Calculated properties

GeSc2Se2Te2 [I-4m2, No. 119]
functional: SevenNet-l3i5 (machine-learned potential)
E_form: -0.97 eV atom⁻¹

CaCNi3 [Pm-3m, No. 221]
functional: r2SCAN+rVV10
remark: doubtful: it includes the strain energy of another functional's geometry
E_form: -0.02 eV atom⁻¹

Cd8S3Se3Te2 [P4mm, No. 99]
functional: rev-vdW-DF2
E_form: -0.45 eV atom⁻¹

Cr2MnP3 [Pm, No. 6]
functional: GGA-PBE
E_form: -0.56 eV atom⁻¹